DFT results

crystal	space group	case	method	remark	result
Cu8Li5Zn	C2/m	-	r2SCAN+D3(BJ)	doubtful: it includes the strain energy of another functional's geometry	formation energy per atom 0.0 eV/atom
InGaAl3Sb5	Imm2	(010) surface, 4.4 Å film	HSEsol	-	ionization energy 5.3 eV